Calculated properties

| Crystal | Symmetry | Theory | D(E) averaged from about 0.4 eV below to about 0.4 eV above EF [states/eV per atom] |
|---|---|---|---|
| Hf₂Pt₉Ga | P4/mmm | rMGGAC | 0.363 |